DFT results

Compound  Symmetry  System  Functional  Remark  Result
PbZrBa2O6  I4/m, no. 87  -  MS2  -  conduction-band effective mass 0.37 m₀
ordered InGa0.5Al0.5O3  Cm, no. 8  +4.5% shear deformation between [001] and [010]  MACE-MPA-0 (machine-learned potential)  -  E_strain 1.184 meV/atom; shear stress component 0.654 GPa
ordered PbSnSTe0.5Se0.5  Pmm2, no. 25  biaxial ε_∥ = +1%, (001) plane  PBE  -  mean atomic volume 30.4 A^3/atom
ordered CdS0.8Se0.2  Cm, no. 8  biaxial ε_∥ = +3%, (010) plane  r2SCAN  -  conduction-band effective mass 0.13 m₀
BiAs  R3m, no. 160  -  PBEsol  -  density ρ 8.681 g/cm^3; avg. NN distance r_NN 2.823 Å; a-axis lattice constant 4.181 Å; c 10.76 Å; average As-site bond length (6 nearest neighbors) 3.019 Å
ordered AlAs0.5Sb0.5  R3m, no. 160  biaxial ε_∥ = +1.5%, (0001) plane  HSE06@PBE  -  calculated minimum direct band gap 0.853 eV
Sn2GeSe6  P-31m  -  HSEsol  -  calculated minimum direct band gap 1.033 eV
VMnTe4  P-6m2, no. 187  -  rev-vdW-DF2  -  E_f -0.20 eV/atom
ordered Cd0.5Zn0.5MnTe2  Cm, no. 8  -  MACE-MPA-0 (machine-learned potential)  -  compression modulus 39 GPa
Ti3NbSi2Pb2  Pmmm  at 16 GPa  PBEsol  -  mean atomic volume 15.9 A^3/atom
TaPb2RuO6  Fm-3m, no. 225  -  PET-OMat-S (machine-learned potential)  -  G_Hill 62.63 GPa; VRH Young's modulus 168.1 GPa; elastic stiffness constant C11 289.6 GPa; elastic stiffness constant C12 120.7 GPa; elastic stiffness constant C44 51.18 GPa
ordered Hg0.5Zn0.5Se0.5Te0.5  R3m, no. 160  -  PBE  doubtful  G_Hill 13.68 GPa; VRH Young's modulus 36.91 GPa; elastic stiffness constant C11 57.86 GPa; elastic stiffness constant C12 31.99 GPa; elastic stiffness constant C13 28.15 GPa; elastic stiffness constant C33 75.31 GPa